Simulation summary

| Crystal | System | Method | Remark | E_seg vs. substitutional solute in bulk W (E_seg < 0: segregation favored) [eV] |
|---|---|---|---|---|
| bcc W Σ3 (111)[1-10] symmetric tilt grain boundary containing Al solute | solute swapped for a W atom 2.9 Å from the plane of the boundary, one per 0.70 nm² of boundary area | r2SCAN meta-GGA | this method missed its lab check | 0.10 |